Calculated properties

With DFT-LDA, we obtain for an isolated sheet of ordered W0.5Mo0.5S2 an IP of 6.0 eV. With HSE, we obtain for an isolated sheet of ordered W0.5Mo0.5O3 (in-plane εxx = εyy = +1.6%) (remark: doubtful) an IP of 9.7 eV.